First-principles data

F-43m ZnS(110) on R3m GeTe(11-20) | r²SCAN+rVV10 with HSE06 band edges | Ev(ZnS) - Ev(GeTe) -1.73 eV | Ec(ZnS) - Ec(GeTe) 0.97 eV
I4/mmm In(101) on C2/m AlNbO4(001) | r²SCAN+rVV10 | shortest distance across the interface 2.87 Å | interface dipole barrier 0.36 eV